compound & case & functional & remark & core-level Pt 4f7/2 binding-energy shift (relative to Pt bonded to 8 C in gaseous Pt(MeCp)Me3) [eV] \\
\hline
amorphous InGaZnO$_{4}$ surface with OH at an areal density of 6.9 nm⁻² & Pt atom (bonded to 4 C, and to 2 O of the surface) of intact adsorbed Pt(MeCp)Me3, adsorption density 0.86 nm⁻² & HSE06 ΔSCF on r²SCAN+rVV10 geometries & not checked against measurements; one small patch, and a learned potential made the glass; the surface is metastable, as it has a lower form; partly dissociated, with a bond stretched by over 18%; a bond of the surface opens; less sure for a transition metal in a compound & -0.60 \\